Calculated properties

| formula | system | method | remark | surface-normal component of the infrared intensity per cell [km/mol] |
|---|---|---|---|---|
| fully OH-passivated Si(111) (one group on each first-layer atom) | band of the Si-O stretch of OH bonded to Si (one mode per cell), computational cell 1.2 nm² in area | rev-vdW-DF2 | not checked against measurements; an idealized termination | 300 |
| uncovered (110) face of molybdenum | band of the wag of CH2 bonded to C and three Mo (one mode per cell) at the reacting site after the step ZnEt2 → ZnEt* + Et*, computational cell 1.1 nm² in area | DFT-PBEsol | not checked against measurements; the product may have lower forms | 1.0 |